Computed values

[HSE06] TaRu2 in #194: mean atomic volume = 14.8 Å³ per atom
[LDA] AgCuSi in #187 (remark: doubtful: it includes the strain energy of another functional's geometry): formation energy from the elements = 0.16 eV per atom